Simulation summary

r2SCAN + spin-orbit coupling run on NbSiAs (P4/nmm) (remark: The undoped crystal's own electrons and holes change the coefficient by 10 μV/K or more up to 10²¹ per cm³ at 300 K, up to 10²¹ at 600 K and up to 10²¹ at 900 K, and the second set's often at heavier doping and lower temperature too. Those values, of which some even have their sign reversed, hang on the overlap, and on giving electrons and holes the same relaxation time. r2SCAN can close a real gap. HSE06 gives these bands no gap) finished: S_a (undoped, 300 K) = 10 μV/K, S_a (undoped, 600 K) = 4 μV/K, S_a (undoped, 900 K) = 0 μV/K, c-axis Seebeck coefficient α_c (undoped, T = 300 K) = -12 μV/K, c-axis Seebeck coefficient α_c (undoped, T = 600 K) = -29 μV/K, c-axis Seebeck coefficient α_c (undoped, T = 900 K) = -37 μV/K
DFT (r2SCAN) run on lithium sodalite (Li4Al3Si3O12Cl) finished: max. polar LO freq. = 1051 cm^-1
r2SCAN + spin-orbit coupling run on K2Sn(OH)6 (R-3), holes (remark: The holes are so heavy that they may hop rather than move in bands, which the calculation assumes) finished: S (900 K, doping 1e+18 cm⁻³) = 880 μV/K, S (900 K, doping 1e+19 cm⁻³) = 682 μV/K, S (900 K, doping 1e+20 cm⁻³) = 484 μV/K, S (900 K, doping 1e+21 cm⁻³) = 285 μV/K
r2SCAN+U run on Ni2PdF8 (C2/m) finished: isochoric specific heat capacity (298 K) = 0.598 J/(g K)
r2SCAN+rVV10 and r2SCAN run on CdZnSe2 (I-42d) (remark: signs depend on the cell's orientation) finished: piezoelectric constant e14 = 0.16 C/m2, piezoelectric constant e36 = 0.16 C/m2
r2SCAN + spin-orbit coupling run on Sr4SbNTe (Cmcm) (remark: The undoped crystal's own electrons and holes change the coefficient by 10 μV/K or more up to 10¹⁹ per cm³ at 900 K, and the second set's often at heavier doping and lower temperature too. Those values hang on the gap, and on giving electrons and holes the same relaxation time. r2SCAN usually makes a gap too narrow. HSE06 gives these bands a gap of 1.09 eV) finished: intrinsic Seebeck coefficient at 600 K with DOS scattering = -492 μV/K, intrinsic Seebeck coefficient at 900 K with DOS scattering = -368 μV/K
DFT (r2SCAN) run on C4H4Li2O6 (Cc) finished: refractive index for light polarized at θ = 18° from z and φ = 180° from x = 1.500, n (E ∥ b) = 1.567, refractive index for light polarized at θ = 72° from z and φ = 0° from x = 1.612
r2SCAN+rVV10 run on RbTbZnTe3 (Cmcm), at 300 K finished: κ_L,a = 1.9 W/(m K), LTC along the b-axis = 0.42 W/(m K), lattice thermal conductivity along the c axis = 1.0 W/(m K)